r2SCAN+rVV10, against HSE06's band edges run on Zn4SiTe6 (C222, No. 21), H(i) finished: donor ionization energy = 0.94 eV, acceptor energy level EA measured from the top of the valence band = 0.90 eV, ionisation energy of the defect's deepest level with respect to the closer band edge = 0.90 eV
r2SCAN+rVV10, against HSE06's band edges run on CsGaSe2-mC16 (C2/c), Zn on Ga's site finished: donor ionization energy = 3.54 eV, dopant acceptor level above the valence band maximum = 1.07 eV, ionisation energy of the defect's deepest level with respect to the closer band edge = 1.07 eV
r2SCAN+rVV10, against HSE06's band edges run on NaYPo2 (R-3m, No. 166), H(i) finished: donor ionization energy = 1.17 eV, acceptor level of interstitial hydrogen above the valence-band maximum = 0.38 eV, ionisation energy of the defect's deepest level with respect to the closer band edge = 0.38 eV
r2SCAN, against HSE06's band edges run on B4CO4 (I-4), N on O's site finished: donor ionization energy = 5.43 eV, dopant acceptor level above the valence band maximum = 2.52 eV, ionisation energy of the defect's deepest level with respect to the closer band edge = 2.52 eV
r2SCAN, against HSE06's band edges run on BAs (boron monoarsenide) (R3m, No. 160), Be(B) finished: donor ionization energy = 1.85 eV
a hydrogen-like model (on r2SCAN's band mass) run on PbCu2O2 (C2/c, No. 15), H(i) finished: donor ionization energy = 0.02 eV, ionisation energy of the defect's deepest level with respect to the closer band edge = 0.02 eV
r2SCAN+rVV10, against HSE06's band edges run on Li4SnSe4 (Pnma, No. 62), As(Se) finished: donor ionization energy = 1.49 eV, dopant acceptor ionization energy EA − EV = 1.28 eV, ionisation energy of the defect's deepest level with respect to the closer band edge = 1.28 eV
a hydrogen-like model (on r2SCAN's band mass) run on NaInSe2 (R-3m, No. 166), H(i) (remark: a hydrogen-like estimate) finished: donor ionization energy = 0.02 eV, ionisation energy of the defect's deepest level with respect to the closer band edge = 0.02 eV
r2SCAN+rVV10, against HSE06's band edges run on Cu2Hg3Cl8 (R-3m), interstitial H finished: donor ionization energy = 0.36 eV, acceptor level of interstitial hydrogen above the valence-band maximum = 1.49 eV, ionisation energy of the defect's deepest level with respect to the closer band edge = 0.36 eV
r2SCAN+rVV10, against HSE06's band edges run on TlCdCl3 (thallium cadmium trichloride) (Pnma, No. 62), S(Cl) finished: donor ionization energy = 4.01 eV, dopant acceptor level above the valence band maximum = 1.13 eV, ionisation energy of the defect's deepest level with respect to the closer band edge = 1.13 eV
r2SCAN+rVV10, against HSE06's band edges run on Ac2TeS2 (P-3m1, No. 164), P(S) finished: donor ionization energy = 2.26 eV, dopant acceptor level above the valence band maximum = 1.07 eV, ionisation energy of the defect's deepest level with respect to the closer band edge = 1.07 eV
r2SCAN+rVV10, against HSE06's band edges run on Ca2AsCl (R-3m, No. 166), H(i) finished: donor ionization energy = 1.32 eV, acceptor energy level EA measured from the top of the valence band = 0.73 eV, ionisation energy of the defect's deepest level with respect to the closer band edge = 0.73 eV
r2SCAN+rVV10, against HSE06's band edges run on ZrPtSn (F-43m), interstitial H finished: donor ionization energy = 0.38 eV, acceptor energy level EA measured from the top of the valence band = 0.94 eV, ionisation energy of the defect's deepest level with respect to the closer band edge = 0.38 eV
r2SCAN+rVV10, against HSE06's band edges run on ordered Rb0.25K0.75S (C2, No. 5), H(i) finished: donor ionization energy = 2.08 eV, acceptor level of interstitial hydrogen above the valence-band maximum = 1.19 eV, ionisation energy of the defect's deepest level with respect to the closer band edge = 1.19 eV
r2SCAN+rVV10, against HSE06's band edges run on 3R-copper indium oxide, H(i) finished: donor ionization energy = 0.85 eV, acceptor level of interstitial hydrogen above the valence-band maximum = 1.73 eV, ionisation energy of the defect's deepest level with respect to the closer band edge = 0.85 eV
r2SCAN+rVV10, against HSE06's band edges run on RbSnBr3 (rubidium tin tribromide) (Cmc2_1, No. 36), H(i) finished: donor ionization energy = 1.63 eV, acceptor energy level EA measured from the top of the valence band = 1.02 eV, ionisation energy of the defect's deepest level with respect to the closer band edge = 1.02 eV
r2SCAN+rVV10, against HSE06's band edges run on gamma-caesium lead triiodide, H(i) finished: donor ionization energy = 1.16 eV, acceptor level of interstitial hydrogen above the valence-band maximum = 1.16 eV, ionisation energy of the defect's deepest level with respect to the closer band edge = 1.16 eV
r2SCAN+rVV10, against HSE06's band edges run on Ba2YGaTe5 (Cmc2_1, No. 36), H(i) finished: donor ionization energy = 0.10 eV, acceptor energy level EA measured from the top of the valence band = 0.99 eV, ionisation energy of the defect's deepest level with respect to the closer band edge = 0.10 eV
r2SCAN+rVV10, against HSE06's band edges run on Na2HfCl6 (sodium hexachlorohafnate) (P2_1/c, No. 14), S(Cl) finished: donor ionization energy = 3.57 eV, dopant acceptor level above the valence band maximum = 2.37 eV, ionisation energy of the defect's deepest level with respect to the closer band edge = 2.37 eV
r2SCAN, against HSE06's band edges run on La2O2Te (lanthanum oxytelluride) (I4/mmm, No. 139), Va(Te) finished: donor ionization energy = 0.60 eV, acceptor energy level EA measured from the top of the valence band = 2.78 eV, ionisation energy of the defect's deepest level with respect to the closer band edge = 1.16 eV
r2SCAN+rVV10, against HSE06's band edges run on Ca2BiI (R-3m), interstitial H finished: donor ionization energy = 1.12 eV, acceptor energy level EA measured from the top of the valence band = 0.46 eV, ionisation energy of the defect's deepest level with respect to the closer band edge = 0.46 eV
r2SCAN+rVV10, against HSE06's band edges run on LuYTe3 (R-3, No. 148), H(i) finished: donor ionization energy = 0.97 eV, acceptor level of interstitial hydrogen above the valence-band maximum = 0.59 eV, ionisation energy of the defect's deepest level with respect to the closer band edge = 0.59 eV
r2SCAN+rVV10, against HSE06's band edges run on HgIBr (mercuric bromoiodide) (Pmmn, No. 59), H(i) finished: donor ionization energy = 0.34 eV, acceptor level of interstitial hydrogen above the valence-band maximum = 1.61 eV, ionisation energy of the defect's deepest level with respect to the closer band edge = 0.34 eV
r2SCAN, against HSE06's band edges run on NaYS2 (R-3m), P on S's site finished: donor ionization energy = 2.66 eV, acceptor energy level EA measured from the top of the valence band = 1.30 eV, ionisation energy of the defect's deepest level with respect to the closer band edge = 1.30 eV